DFT results

PBE+U gives CsMnSnF₇ in Cmcm an enthalpy of formation of -2.95 eV per atom.

PET-OMAD-S (machine-learned potential) gives BePbSSe in P3m1 an enthalpy of formation of -0.49 eV per atom.